Calculated properties

With LDA, we obtain for Cu$_4$SiGe [Imma] a density of states within about 0.4 eV of the Fermi level of 0.326 states/eV per atom. With PBEsol, we obtain for La$_2$ScPdO$_6$ [C2/m] a density of states within about 0.4 eV of the Fermi level of 0.247 states/eV per atom.